PBEsol on r2SCAN+rVV10 geometries run on freestanding Hf₀.₅Zr₀.₅O₂ membrane with (001) faces and 6 cation layers, derived from the polar oIII polymorph (Pca2_1), P ∥ c, alternating Hf/Zr planes, 1×2 cell, 1 OH⁻ (+ face) and 1 H⁺ (− face) adsorbed per 53 Å² (remark: not checked against measurements; includes the effect of the field from its faces' net charge) finished: surface excess energy per unit area relative to the parent crystal and gaseous H₂O at 0 K, averaged over both sides = 1.424 J m⁻², energy measured from the monoclinic (P21/c) bulk and a reservoir of free H₂O at 0 K = 447.4 meV per cation
HSE06 on r2SCAN+rVV10 geometries run on freestanding HfO₂ membrane with (001) faces and 6 cation layers, derived from the polar oIII polymorph (Pca2_1), bulk polarization along c, both surfaces with 1 NH₃ adsorbed apiece per 26 Å² cell, surface polarity assigned as cleaved (remark: not checked against measurements; the film left that phase as it relaxed, and what it became depends on the search) finished: surface excess energy per unit area relative to the parent crystal and gaseous NH₃ at 0 K, averaged over both sides = 0.874 J m⁻², energy measured from the monoclinic (P21/c) bulk and a reservoir of free NH₃ at 0 K = 310.8 meV per cation
HSE06 on r2SCAN+rVV10 geometries run on free-standing (100) slab of tetragonal (P42/nmc) ZrO₂ with 8 cation layers, +3% biaxially strained bare slab, indexed to a 3.6 × 3.6 × 5.2 Å cell (remark: not checked against measurements; the film left that phase as it relaxed, and what it became depends on the search) finished: (E_slab − N·E_bulk)/(2A), with E_bulk at the same strain as the slab = 1.149 J m⁻², E − E_bulk(monoclinic P21/c, unstrained) = 502.5 meV per cation, size of the vacuum-level shift from one face to the other = 0.00 eV
PBEsol on r2SCAN+rVV10 geometries run on (0001) slab in vacuum with 3 cation layers cleaved from bulk wurtzite AlN (space group P6_3mc), bare, faces named by its polarization as cut (remark: not checked against measurements; the film left that phase as it relaxed, and what it became depends on the search) finished: surface excess energy per unit area relative to the parent crystal, averaged over both sides = 1.843 J m⁻², energy relative to bulk wurtzite (P63mc) = 638.8 meV per cation, vacuum level step across the film (positive-polarization side minus negative-polarization side) = 0.00 eV